* Zn5Cu6V (space group Cmmm): r2SCAN vanadium electric field gradient (Vzz) 0.90 ×10²¹ V/m², vanadium electric field gradient (EFG) asymmetry parameter 0.36, magnitude of the V quadrupole coupling constant 1.14 MHz, V NQR frequency ν_NQR (highest line) 0.240 MHz
* FeMgP (space group P4/nmm): r2SCAN phosphorus electric field gradient (Vzz) 0.55 ×10²¹ V/m², phosphorus electric field gradient (EFG) asymmetry parameter 0.00
* Mn2SiSe4 olivine: r2SCAN silicon electric field gradient (Vzz) -0.59 ×10²¹ V/m², silicon electric field gradient (EFG) asymmetry parameter 0.25
* Rh6BaSiSb3 (space group P-6m2): r2SCAN barium electric field gradient (Vzz) -0.57 ×10²¹ V/m², barium electric field gradient (EFG) asymmetry parameter 0.00, magnitude of the Ba quadrupole coupling constant 3.24 MHz, Ba NQR frequency ν_NQR (highest line) 1.62 MHz, silicon electric field gradient (Vzz) -0.01 ×10²¹ V/m², antimony electric field gradient (Vzz) 11.9 ×10²¹ V/m²
* AuNi4Hf (space group F-43m): r2SCAN hafnium electric field gradient (Vzz) 0.00 ×10²¹ V/m², nickel electric field gradient (Vzz) -1.14 ×10²¹ V/m², nickel electric field gradient (EFG) asymmetry parameter 0.00, magnitude of the Ni quadrupole coupling constant 4.47 MHz, Ni NQR frequency ν_NQR (highest line) 2.23 MHz, gold electric field gradient (Vzz) 0.00 ×10²¹ V/m²
* ordered CdSe0.25S0.75 (space group Pmn21): r²SCAN+rVV10 selenium electric field gradient (Vzz) 0.49 ×10²¹ V/m², selenium electric field gradient (EFG) asymmetry parameter 0.76
* Al2GaBiS6 (space group C2/c): r²SCAN+rVV10 bismuth electric field gradient (Vzz) 13.8 ×10²¹ V/m², bismuth electric field gradient (EFG) asymmetry parameter 0.48, magnitude of the Bi quadrupole coupling constant 141 MHz, Bi NQR frequency ν_NQR (highest line) 23.0 MHz, gallium electric field gradient (Vzz) -4.02 ×10²¹ V/m², gallium electric field gradient (EFG) asymmetry parameter 0.27
* Ga4PdRu3 (space group Pmmm): r2SCAN palladium electric field gradient (Vzz) 4.88 ×10²¹ V/m², palladium electric field gradient (EFG) asymmetry parameter 0.50, magnitude of the Pd quadrupole coupling constant 77.8 MHz, Pd NQR frequency ν_NQR (highest line) 22.3 MHz
* Zn15Mn (space group P-6m2): r2SCAN manganese electric field gradient (Vzz) -0.07 ×10²¹ V/m², manganese electric field gradient (EFG) asymmetry parameter 0.00, magnitude of the Mn quadrupole coupling constant 0.584 MHz, Mn NQR frequency ν_NQR (highest line) 0.175 MHz
* IrBiCa2O6 (space group P21/c): r2SCAN calcium electric field gradient (Vzz) -2.94 ×10²¹ V/m², calcium electric field gradient (EFG) asymmetry parameter 0.65, magnitude of the Ca quadrupole coupling constant 2.90 MHz, Ca NQR frequency ν_NQR (highest line) 0.593 MHz, bismuth electric field gradient (Vzz) 8.50 ×10²¹ V/m², bismuth electric field gradient (EFG) asymmetry parameter 0.64
* Cs2UBr6 (dicesium uranium hexabromide) (space group Fm-3m): r²SCAN+U cesium electric field gradient (Vzz) 0.15 ×10²¹ V/m², cesium electric field gradient (EFG) asymmetry parameter 0.00, magnitude of the Cs quadrupole coupling constant 0.012 MHz, Cs NQR frequency ν_NQR (highest line) 0.003 MHz, bromine electric field gradient (Vzz) 5.67 ×10²¹ V/m², bromine electric field gradient (EFG) asymmetry parameter 0.04
* Pt2MnIn (space group Pmmn): r2SCAN manganese electric field gradient (Vzz) 0.79 ×10²¹ V/m², manganese electric field gradient (EFG) asymmetry parameter 0.78, magnitude of the Mn quadrupole coupling constant 6.33 MHz, Mn NQR frequency ν_NQR (highest line) 1.74 MHz, indium electric field gradient (Vzz) 1.11 ×10²¹ V/m², indium electric field gradient (EFG) asymmetry parameter 0.53